Calculated properties

Calculations on the reaction O-[C3H9Si]* + InMe3 → O-InMe2* + [C3H9Si]Me (InMe3 = trimethylindium) at a full inhibitor layer of (dimethylamino)trimethylsilane (bound by SiMe3(NMe2) + H* → SiC3H9* + C2H7N; 2.7 per nm²) on a-Al2O3 with a surface OH coverage of 7.2 per nm² (slab cell with a surface area of 1.11 nm²) with rev-vdW-DF2//r2SCAN+rVV10 (remark: not checked against measurements; one patch of a glass that a learned potential made; the slab has a lower form) yield an E_TS − E(separated reactants) of 1.39 eV, a barrier height measured from the adsorbed state of 1.99 eV, a reaction energy with the products still adsorbed, referenced to the separated reactants of -0.04 eV and an E(separated products) − E(separated reactants) of 0.46 eV.
Calculations on the reaction O-H* + MoCl5 → O-MoCl4* + HCl at a full inhibitor layer of (dimethylamino)dimethyl(3,3,3-trifluoropropyl)silane (bound by SiMe2(C2H4CF3)(NMe2) + H* → SiC5H10F3* + C2H7N; 2.1 per nm²) on a-SiO2 with a surface OH coverage of 4.1 per nm² (slab cell with a surface area of 1.45 nm²) with HSE06-D3(BJ)//r2SCAN+rVV10 (remark: not checked against measurements; an unconfirmed saddle; one patch of a glass that a learned potential made; the slab has a lower form) yield an E_TS − E(separated reactants) of 0.53 eV, a barrier height measured from the adsorbed state of 1.22 eV and a ΔE_TS = E_TS(with inhibitor) − E_TS(without inhibitor), best site on each surface of 1.04 eV.
With rev-vdW-DF2//r2SCAN+rVV10, we obtain for the reaction MoO2Cl2 → MoOCl2* + O* at a full inhibitor layer of aniline (bound by aniline → C6H6N* + ½ H2; 3.9 per nm²) on Mo(110), with half a layer of O in threefold hollows (2×1) (1.82 nm² cell) (remark: not checked against measurements; the top may be a constrained point on the way into the layer) an E_TS − E(separated reactants) of 0.68 eV and a ΔE_TS = E_TS(with inhibitor) − E_TS(without inhibitor), best site on each surface of 2.52 eV.
With rev-vdW-DF2//r2SCAN+rVV10, we obtain for the reaction O-H* + RuCp2 → O-Ru(C5H5)* + CpH (RuCp2 = bis(cyclopentadienyl)ruthenium) on rutile SnO2(110) with 4.7 nm⁻² terminal OH and 4.7 nm⁻² bridging OH (slab cell with a surface area of 1.29 nm²) (remark: r2SCAN+rVV10 missed its lab check on barriers; other bonds change too; sensitive to the slab's thickness) an E_TS − E(separated reactants) of 1.06 eV.
Calculations on the reaction O-H* + HfCp(NMe2)3 → O-Hf(C5H5)(NMe2)2* + HNMe2 (HfCp(NMe2)3 = (cyclopentadienyl)tris(dimethylamido)hafnium) at a full inhibitor layer of trimethoxy(phenyl)silane (bound by SiPh(OMe)3 + H* → SiC8H11O2* + CH4O; 2.5 per nm²), less one molecule per cell, on a-HfO2 with a surface OH coverage of 6.7 per nm² (slab cell with a surface area of 1.19 nm²) with rev-vdW-DF2//r2SCAN+rVV10 (remark: not checked against measurements; a surface atom is drawn up, over an unknown barrier; an unconfirmed saddle; one patch of a glass that a learned potential made; the reference layer relaxed to a lower form; the top may be a constrained point on the way into the layer) yield an E_TS − E(separated reactants) of 0.51 eV, a barrier height measured from the adsorbed state of 1.46 eV and a ΔE_TS = E_TS(with inhibitor) − E_TS(without inhibitor), best site on each surface of 1.91 eV.
Calculations on the reaction Mo(cht)(CO)3 → C10H7MoO3* + H* (by C-H scission, on the surface's metal atoms; Mo(cht)(CO)3 = tricarbonyl(cycloheptatriene)molybdenum) at a full inhibitor layer of trimethoxy(propyl)silane (bound by Si(nPr)(OMe)3 → SiC5H13O2* + CH3O*; 1.7 per nm²) on clean (100)-oriented TiN surface (slab cell with a surface area of 1.78 nm²) with rev-vdW-DF2//r2SCAN+rVV10 (remark: not checked against measurements; an unconfirmed saddle) yield an E_TS − E(separated reactants) of 1.31 eV, a barrier height measured from the adsorbed state of 1.92 eV and a ΔE_TS = E_TS(with inhibitor) − E_TS(without inhibitor), best site on each surface of 1.47 eV.
With rev-vdW-DF2//r2SCAN+rVV10, we obtain for the reaction Hf(NMe2)4 → C8H23HfN4* + H* (by C-H scission; Hf(NMe2)4 = tetrakis(dimethylamido)hafnium) at a full inhibitor layer of aniline (bound by aniline → C6H6N* + ½ H2; 3.0 per nm²) on bare Rh(111) slab (slab cell with a surface area of 0.99 nm²) (remark: not checked against measurements; its electronic state is in doubt; r2SCAN+rVV10's magnetism here may be an artefact) an E_TS − E(separated reactants) of 0.19 eV, a barrier height measured from the adsorbed state of 1.14 eV and a ΔE_TS = E_TS(with inhibitor) − E_TS(without inhibitor), best site on each surface of 3.04 eV.
Calculations on the reaction O-H* + Ru(tmm)(CO)3 → O-Ru(CO)3(tmm·H)* (Ru(tmm)(CO)3 = tricarbonyl(trimethylenemethane)ruthenium) at a full inhibitor layer of 3-hexyne (bound by hexyne + H* → C6H11*; 2.7 per nm²), less one molecule per cell, on amorphous WO3 with 4.1 OH per nm² (a model of tungsten's native oxide) (1.46 nm² cell) with rev-vdW-DF2//r2SCAN+rVV10 (remark: not checked against measurements; one patch of a glass that a learned potential made) yield an E_TS − E(separated reactants) of 0.77 eV, a barrier height measured from the adsorbed state of 1.36 eV, a ΔE_TS = E_TS(with inhibitor) − E_TS(without inhibitor), best site on each surface of 0.42 eV and a reaction energy with the products still adsorbed, referenced to the separated reactants of 0.09 eV.
Calculations on the reaction C3H9OSi* + H2 → C3H10OSi + H* at a full inhibitor layer of (dimethylamino)trimethylsilane (bound by SiMe3(NMe2) + H* → SiC3H9* + C2H7N; 2.5 per nm²) on disordered RuO2 layer on Ru(0001), with 3.8 OH per nm² (a model of ruthenium's native oxide) (1.57 nm² cell) with rev-vdW-DF2//r2SCAN+rVV10 (remark: r2SCAN+rVV10 missed its lab check on layers' densities and losses; an unconfirmed saddle; its electronic state is in doubt; one patch of a glass that a learned potential made; the saddle covers only part of the step; the top comes before the co-reactant splits) yield an E_TS − E(separated reactants) of 0.27 eV and a highest energy barrier from a minimum lying on the path itself of 0.13 eV.
Calculations on the reaction [C4H9S]* + Hf(MeCp)2Me2 → Me* + [C4H9S]Hf(MeCp)2Me (Hf(MeCp)2Me2 = dimethylbis(methylcyclopentadienyl)hafnium) at a full inhibitor layer of butanethiol (bound by BuSH → C4H9S* + ½ H2; 5.7 per nm²), less one molecule per cell, on bare Ru(0001) slab (slab cell with a surface area of 1.57 nm²) with rev-vdW-DF2//r2SCAN+rVV10 (remark: not checked against measurements; from a constrained structure, not a true saddle) yield an E_TS − E(separated reactants) of 4.20 eV and a barrier height measured from the adsorbed state of 4.83 eV.
Calculations on the reaction HfCp2Me2 → Hf(C5H5)2Me* + Me* (HfCp2Me2 = bis(cyclopentadienyl)dimethylhafnium) at a full inhibitor layer of butanethiol (bound by BuSH → C4H9S* + ½ H2; 6.1 per nm²), less one molecule per cell, on bare W(110) (1.48 nm² cell) with optB88-vdW//r2SCAN+rVV10 (remark: not checked against measurements; from a constrained structure, not a true saddle; the reference layer relaxed to a lower form) yield an E_TS − E(separated reactants) of 3.73 eV and a barrier height measured from the adsorbed state of 4.51 eV.
With HSE06-D3(BJ)//r2SCAN+rVV10, we obtain for the reaction Ru(dmbd)(CO)2* + H2 → RuH(dmbd)(CO)2* + H* (with that H on an atom that held the fragment) on amorphous MoO3 with 4.1 OH per nm² (a model of molybdenum's native oxide), carrying the product of Ru(dmbd)(CO)3 → Ru(dmbd)(CO)2* + CO (1.46 nm² cell) (remark: not checked against measurements; a structure isn't fully relaxed; from a constrained structure, not a true saddle; its electronic state is in doubt; one patch of a glass that a learned potential made; the precursor's own reaction is doubtful; the reference surface relaxed to a lower form) an E_TS − E(separated reactants) of 0.56 eV.
With r2SCAN+rVV10, we obtain for the reaction [C4H9O3P]H* + MoO2Cl2 → [C4H9O3P]MoOCl2(OH)* at a full inhibitor layer of butylphosphonic acid (bound by BuPO3H2 → PC4H10O3* + H*; 2.8 per nm²) on wurtzite CoO(0001) with 5.7 bridging OH per nm² (a model of cobalt's native oxide) (1.40 nm² cell) (remark: not checked against measurements) an E_TS − E(separated reactants) of -1.01 eV and a barrier height measured from the adsorbed state of 0.13 eV.
Calculations on the reaction [C6H5O]* + Hf(NMe2)4 → NMe2* + [C6H5O]Hf(NMe2)3 (Hf(NMe2)4 = tetrakis(dimethylamido)hafnium) at a full inhibitor layer of phenol (bound by phenol → C6H5O* + H*; 1.7 per nm²), less one molecule per cell, on amorphous Si3N4 with 4.3 NH2 and 4.3 NH per nm² (1.16 nm² cell) with r2SCAN+rVV10 (remark: not checked against measurements; from a constrained structure, not a true saddle; its edge-sharing tetrahedra may be unusually reactive; one patch of a glass that a learned potential made; the slab has a lower form) yield an E_TS − E(separated reactants) of 0.16 eV and a barrier height measured from the adsorbed state of 1.29 eV.
Calculations on the reaction O-H* + TiCl4 → O-TiCl3* + HCl at a full inhibitor layer of acetylacetone (enol) (bound by Hacac + OH* → C5H7O2* + H2O; 2.0 per nm²), less one molecule per cell, on a-TiO2 with a surface OH coverage of 4.1 per nm² (slab cell with a surface area of 1.46 nm²) with rev-vdW-DF2//r2SCAN+rVV10 (remark: not checked against measurements; one patch of a glass that a learned potential made) yield an E_TS − E(separated reactants) of -0.20 eV, a barrier height measured from the adsorbed state of 0.46 eV, a ΔE_TS = E_TS(with inhibitor) − E_TS(without inhibitor), best site on each surface of 0.60 eV, a reaction energy with the products still adsorbed, referenced to the separated reactants of -0.65 eV and an E(separated products) − E(separated reactants) of -0.31 eV.
With RPBE//r2SCAN+rVV10, we obtain for the reaction CoCp(CO)2 → C7H4CoO2* + H* (by C-H scission; CoCp(CO)2 = dicarbonyl(cyclopentadienyl)cobalt) on bare Cu(111) slab (slab cell with a surface area of 0.88 nm²) (remark: r2SCAN+rVV10 missed its lab check on barriers) an E_TS − E(separated reactants) of 2.22 eV.
Calculations on the reaction [C6H6N]* + Ru(EtCp)2 → EtCp* + [C6H6N]Ru(EtCp) (Ru(EtCp)2 = bis(ethylcyclopentadienyl)ruthenium) at a full inhibitor layer of aniline (bound by aniline + OH* → C6H6N* + H2O; 3.3 per nm²), less one molecule per cell, on hydroxylated hexagonal La2O3(0001) (10.0 OH/nm²) (slab cell with a surface area of 1.20 nm²) with rev-vdW-DF2//r2SCAN+rVV10 (remark: not checked against measurements; from a constrained structure, not a true saddle; the constraint may raise the top; the slab has a lower form; the surface has many forms, and lower ones may exist; the true top may be higher) yield an E_TS − E(separated reactants) of 3.51 eV and a barrier height measured from the adsorbed state of 4.31 eV.
Calculations on the reaction HfCp2Cl2 → Hf(C5H5)2Cl* + Cl* (HfCp2Cl2 = dichlorobis(cyclopentadienyl)hafnium) on distorted bare cubic TaN(100) surface (slab cell with a surface area of 1.54 nm²) with r2SCAN+rVV10 (remark: this method missed its lab check on barriers; a structure isn't fully relaxed; the ideal slab's distortion is peculiar to this cell) yield an E_TS − E(separated reactants) of -2.37 eV.
Calculations on the reaction MoCl5 → MoCl4* + Cl* at a full inhibitor layer of butanal (bound by butanal → C4H7O* + ½ H2; 6.1 per nm²) on bare Co(0001) slab (slab cell with a surface area of 1.47 nm²) with r2SCAN+rVV10 (remark: not checked against measurements; an unconfirmed saddle; the inhibitors move aside, over an unknown barrier) yield an E_TS − E(separated reactants) of 0.87 eV.
Calculations on the reaction MoO(OH)(acac)2* + H2 → MoHO(OH)(acac)* + Hacac on AlN(0001), with NH2 on three in four of the top Al atoms and NH3 on the rest, carrying the product of N-H* + MoO2(acac)2 → N-MoO(OH)(acac)2* (slab cell with a surface area of 1.00 nm²) with r2SCAN+rVV10 (remark: not checked against measurements; an unconfirmed saddle; the polar slab has an unscreened field; the precursor's own reaction is doubtful; the saddle covers only part of the step) yield an E_TS − E(separated reactants) of 0.86 eV.
With HSE06-D3(BJ)//r2SCAN+rVV10, we obtain for the reaction PH2(tBu) → PH(tBu)* + H* (PH2(tBu) = (tert-butyl)phosphine) on Si0.5Ge0.5(100)-(2×1), with one Cl on each dimer atom (1.22 nm² cell) (remark: r2SCAN+rVV10 missed its lab check on barriers; one random arrangement of the alloy) an E_TS − E(separated reactants) of 0.67 eV.